DFT results

With PET-OMat-S (machine-learned potential), we obtain for MnTiF6 (Fm-3m) (-0.5% biaxial strain in the (111) plane) a mean atomic volume of 16 Å3/atom.
Calculations on In$_{3}$Zr$_{2}$Sc (Cmmm) with r2SCAN yield a calculated bandgap of 0.0 eV.